Calculated properties

Ru (P63/mmc), randomly placed Ti atoms on Ru sites, 6.2 per 100 lattice sites by r²SCAN on PBEsol geometries -> estimated relative weight of Ru states in the Fermi-level PDOS 95 %, estimated relative weight of Ti states in the Fermi-level PDOS 5 %